DFT results

compound & space group & functional & remark & ν (Hill average) & polycrystalline longitudinal elastic wave velocity v$_{l}$ [km/s] & polycrystalline transverse sound velocity [km/s] & Debye temperature from elastic constants [K] \\
\hline
Nb3Ru & Pm-3n & r2SCAN & - & 0.344 & 5.889 & 2.871 & 373.7 \\
K$_{2}$CaZnF$_{6}$ & Fm$\bar{3}$m & PBEsol & - & 0.319 & 5.523 & 2.848 & 384.4 \\
SrScIr$_{4}$ & F$\bar{4}$3m & PBEsol & - & 0.361 & 4.441 & 2.072 & 267.8 \\
Mn$_{3}$FeAl$_{6}$ & Amm2 & r2SCAN & doubtful: it relaxed to a cell whose proportions differ from the given one's by over 8% & 0.338 & 5.922 & 2.929 & 408.7 \\
Ag7Cu & Fm-3m & PBEsol & - & 0.348 & 4.101 & 1.980 & 262.6 \\
Y2Rh6BC & Fm-3m & r2SCAN & - & 0.319 & 5.792 & 2.986 & 408.9 \\
CdLu3N & Pm-3m & PBEsol & - & 0.206 & 4.228 & 2.571 & 312.3 \\
InAlO$_{3}$ & Pm$\bar{3}$m & PBEsol & - & 0.302 & 7.023 & 3.741 & 578.8 \\